Simulation summary

Task: estimate the r²SCAN result for La3YRh8 (R3m, #160).
Answer: average Bader charge of La 1.35 e, average Bader charge of Y 1.67 e and average Bader charge of Rh -0.72 e

Q: What does r²SCAN give for ZrNi4Al3 (R-3m, #166)?
A: The average Bader charge of Zr is 1.61 e, the average Bader charge of Ni is -1.75 e and the average Bader charge of Al is 1.80 e.

Q: What does r²SCAN give for La6FeGe2 (P-62m)?
A: The average Bader charge of La is 0.89 e, the average Bader charge of Fe is -1.53 e and the average Bader charge of Ge is -1.90 e.

Q: What does r²SCAN+rVV10 give for Ba3La3MgTe8 (R-3m, #166)?
A: The average Bader charge of Ba is 1.37 e, the average Bader charge of La is 1.71 e, the average Bader charge of Mg is 1.65 e and the average Bader charge of Te is -1.36 e.

Q: What does r²SCAN give for RbSiH5 (Ima2, #46)?
A: The average Bader charge of Rb is 0.85 e, the average Bader charge of Si is 2.73 e and the average Bader charge of H is -0.71 e.

Q: What does r²SCAN+rVV10 give for TaTeBr9 (P21/m, #11)?
A: The average Bader charge of Ta is 2.30 e, the average Bader charge of Te is 1.43 e and the average Bader charge of Br is -0.41 e.

Task: estimate the r²SCAN result for Mg6Pd2Bi (Immm, #71).
Answer: average Bader charge of Mg 1.40 e, average Bader charge of Pd -3.07 e and average Bader charge of Bi -2.24 e

Q: What does r²SCAN+rVV10 give for Tl2ReBr6 (Fm-3m)?
A: The average Bader charge of Tl is 0.75 e, the average Bader charge of Re is 1.48 e and the average Bader charge of Br is -0.50 e.

Task: estimate the r²SCAN+rVV10 result for Ba2Ac2S5 (Cmce, #64).
Answer: average Bader charge of Ba 1.47 e, average Bader charge of Ac 2.04 e and average Bader charge of S -1.40 e

Task: estimate the r²SCAN+rVV10 result for BAsO3 (P-1, #2).
Answer: average Bader charge of B 2.43 e, average Bader charge of As 1.88 e and average Bader charge of O -1.44 e

Task: estimate the r²SCAN result for Y2Ni2Ir5 (R-3m, #166).
Answer: average Bader charge of Y 1.82 e, average Bader charge of Ni 0.03 e and average Bader charge of Ir -0.74 e

Q: What does r²SCAN give for ZrNb3C4 (Cmmm)?
A: The average Bader charge of Zr is 1.97 e, the average Bader charge of Nb is 1.85 e and the average Bader charge of C is -1.88 e.

Task: estimate the r²SCAN result for C14 Cu2Cd.
Answer: average Bader charge of Cu -0.15 e and average Bader charge of Cd 0.29 e

Q: What does r²SCAN give for Hf2FePt (P4/mmm, #123)?
A: The average Bader charge of Hf is 1.49 e, the average Bader charge of Fe is -1.16 e and the average Bader charge of Pt is -1.81 e.

Q: What does r²SCAN give for Ca4YS5 (I4/mmm)?
A: The average Bader charge of Ca is 1.49 e, the average Bader charge of Y is 1.83 e and the average Bader charge of S is -1.56 e.

Task: estimate the r²SCAN+rVV10 result for Ba6PtAs2 (C2/m, #12).
Answer: average Bader charge of Ba 0.92 e, average Bader charge of Pt -1.78 e and average Bader charge of As -1.88 e